Calculated properties

- CaNi2P2(103) surface [I4/mmm], Ni termination above P: DFT-r2SCAN work function φ 3.75 eV
- Ni31Si12 [P321], (10-11) surface, ending in Si (out of NiSi) over Ni: DFT-r2SCAN work function φ 4.76 eV
- Sc3AgAl3Si2(11-20) surface [P-62m], Al termination above 2 Sc: DFT-r2SCAN work function φ 3.16 eV
- Y2NiIr4Si3 [P-4m2], (001) surface, ending in Si over 2 Ir: DFT-r2SCAN work function φ 4.97 eV